First-principles data

rhombohedral YAg₃F₆ (R-3c) | r²SCAN+SOC | valence spin splitting 0.00 meV | valence spin splitting coefficient α 0.00 eV Å | conduction spin splitting 0.00 meV | conduction spin splitting coefficient α 0.00 eV Å
cubic NaBaHgAs (F-43m) | r²SCAN+SOC | valence spin splitting 24 meV | valence spin splitting coefficient α 0.45 eV Å | conduction spin splitting 29 meV
monoclinic Ba₃Bi₂(PO₄)₄ (C2/c) | r²SCAN+SOC | valence spin splitting 0.00 meV | valence spin splitting coefficient α 0.00 eV Å | conduction spin splitting 0.00 meV | conduction spin splitting coefficient α 0.00 eV Å
RbSbP2S6 (P21) | r²SCAN+SOC | valence spin splitting 0.00 meV | valence spin splitting coefficient α 0.07 eV Å | conduction spin splitting 33 meV | conduction spin splitting coefficient α 0.21 eV Å
monoclinic Tl₃Mg₂PaS₆ (C2/m) | r²SCAN+SOC | valence spin splitting 0.00 meV | valence spin splitting coefficient α 0.00 eV Å | conduction spin splitting 0.00 meV | conduction spin splitting coefficient α 0.00 eV Å
monoclinic SbF₄ (P2₁/c) | r²SCAN+SOC | valence spin splitting 0.00 meV | valence spin splitting coefficient α 0.00 eV Å | conduction spin splitting 0.00 meV | conduction spin splitting coefficient α 0.00 eV Å
AgGaSnS4 (I-4) | r²SCAN+SOC | valence spin splitting 17 meV | conduction spin splitting 0.00 meV
rhombohedral Ba₂Zn(BO₃)₂ (R-3m) | r²SCAN+SOC | valence spin splitting 0.00 meV | valence spin splitting coefficient α 0.00 eV Å | conduction spin splitting 0.00 meV | conduction spin splitting coefficient α 0.00 eV Å